Pr₃UO₆Cl₃ [P6₃/m] by HSE06 (remark: 4f levels left out) => calculated energy gap 3.02 eV
La(SeO₃)F [P2₁/m] by r2SCAN => calculated energy gap 4.63 eV